First-principles data

With HSE06 on r2SCAN geometries, we obtain for a Ga atom (bonded to 4 O at 1.84 to 1.91 Å) in a-InGaZnO4 (low density, 4.75 g/cc) (defect-free, quenched sample 3) (remark: such values missed their lab check; a learned potential made the glass) a nuclear quadrupole coupling constant C_Q of ⁷¹Ga of 21.8 MHz.